Q: What does RPBE on r2SCAN+rVV10 geometries give for a shorted capacitor of wurtzite Al0.67Sc0.33N (0001) on Al(111) and under Ru(0001) (8 cation planes thick, ordered alloy with zigzag chains of the rarer cation, fcc Al and hcp Ru strained to fit the film, abrupt single-domain model) (remark: not checked against measurements; an electrode reconstructed)?
A: The change in mean electron barrier of both interfaces on polarization reversal (Pup − P_down) is 0.29 eV and the energy difference between polarization states (up minus down) is -1.07 J m-2.